LiScF4 (114) surface in I4_1/a, No. 88
functional: DFT (r2SCAN)
γ_surf: 0.58 J/m^2

kolbeckite (ScPO4·2H2O)
functional: r2SCAN+rVV10
net spin moment: 0.00 μB/atom